Simulation summary

[PET-OMat-S (machine-learned potential)] Co1 Ni2 Ru4 (space group Fmm2): volume = 13 Å³/atom
[r2SCAN] RbSn2Br5 (space group I4/mcm): volume = 34 Å³/atom
[PET-OMAD-S (machine-learned potential)] B1 C2 Mo2 Sc2 (space group P1): volume = 13 Å³/atom
[PBEsol] Cd1 Cs2 Ge1 Te4 (space group I-42m): volume = 37 Å³/atom